First-principles data

At the DFT-PBEsol level, ordered Cs0.5K0.5YCdN2 (I-42m, #121) (-1.6% isotropic strain within the (001) plane) shows a mean electron effective mass of 0.24 electron masses. At the GFN1-xTB (tight binding) level, ZrSi5N8 (I-4) (on the lattice of GeSi5N8) shows a mean electron effective mass of 3.69 electron masses.